First-principles data

Be$_{2}$HP (Cmcm, #63), element: P / r2SCAN-L / mean shielding of ³¹P: 846 ppm / spread of ³¹P's shielding between its sites: 0 ppm